First-principles data

| crystal | system | method | In-N distance (bond to the leaving group) [Å] |
|---|---|---|---|
| intermediate (IM) on the aqueous-phase pathway for In–N bond breaking by HCl in the InCl2(H2O)-NHIn(OH)2(H2O) cluster model of InN | 3 further explicit waters, etchant at 1 mol/L, its parts already together, a path on which the metal first binds the new group; at this point: with the bond whole and a new group other than water on the metal | B3LYP-D4/C-PCM | 2.226 |